Simulation summary

According to r²SCAN+rVV10, the etch step (*N)2SiF2 + Cl(g) → (*N)SiClF2 + *N• (Cl• breaking the Si-N back bond, from the Si side; once the site has reacted with 1 HF) on amorphous Si3N4 with 4.3 F and 4.3 NH per nm² (one Si at the site coordinated before the step to F at 1.58 and 1.58 Å and N at 1.73 and 1.74 Å, 1.16 nm² simulation cell) (remark: its edge-sharing tetrahedra may be unusually reactive; one patch of a glass that a learned potential made; one site of one small amorphous model; the product is barely a minimum; the surface is metastable, as it has a lower form; without the halogen atom's spin-orbit coupling) has a difference in zero-point vibrational energy between the product and the separated reactants of 0.00 eV. At the r²SCAN+rVV10 level, the etch step I(g) → I (on its neighbour Ge), with the surface's Ge-Ge (the named bond) parted, and Ge-H formed (the first reaction of I• near the Ge-Ge dimer bond of (*Ge)2(*GeH)GeI) on Ge(100)-(2×1):H with one H on each dimer atom (1.28 nm² supercell) (remark: its electronic state is in doubt; without the halogen atom's spin-orbit coupling) shows a difference in zero-point vibrational energy between the product and the separated reactants of -0.05 eV.